First-principles data

compound  space group  case  method  remark  result
RuCo6  C2/m  -  GGA-PBEsol  -  shortest distance from Co to its first shell of neighbours 2.417 Å; longest distance from Co to its first shell of neighbours 2.536 Å
SnGe5S2Se4  C2/m  -  ωB97X  -  theoretical band gap 4.00 eV
AlGa$_{2}$N$_{2}$P  P3m1, #156  -  r²SCAN  -  volume 13.7 Å³/atom
Al$_{7}$P$_{2}$As$_{2}$Sb$_{3}$  R3m, #160  -  vdW-DF  doubtful: it includes the strain energy of another functional's geometry  formation energy -0.47 eV/atom
SnTe$_{2}$  P6$_{3}$/mmc, #194  -  DFT-LDA  doubtful  density of states within about 0.2 eV of the Fermi level 0.462 states/eV per atom
MoNi$_{3}$  R$\bar{3}$m, #166  at the lattice parameters of MoPd$_{3}$  HSE  -  theoretical band gap 0.00 eV
NbW$_{4}$Si$_{3}$C$_{8}$  P3m1, #156  -  BLYP  doubtful: it includes the strain energy of another functional's geometry  formation energy 0.18 eV/atom
FeIr$_{3}$  I4/mmm, #139  -  HSE  -  formation energy -0.18 eV/atom